| formula | space group | functional | result |
|---|---|---|---|
| AsBaGaRh₂ | I4mm | r2SCAN | principal EFG component Vzz at the Ga site 4.99 ×10²¹ V/m²; EFG asymmetry (Ga) 0.00; absolute value of the nuclear quadrupole coupling constant of gallium 20.7 MHz; max. NQR freq. (Ga) 10.3 MHz; principal EFG component Vzz at the As site 0.26 ×10²¹ V/m²; EFG asymmetry (As) 0.00 |
| Cu₅H₂Mn₂O₁₈P₄ | P-1 | r2SCAN+U | nearest-neighbour H–O distance 0.98 Å; nearest-neighbour P–O distance 1.53 Å; nearest-neighbour Cu–O distance 1.92 Å; nearest-neighbour Mn–O distance 2.10 Å |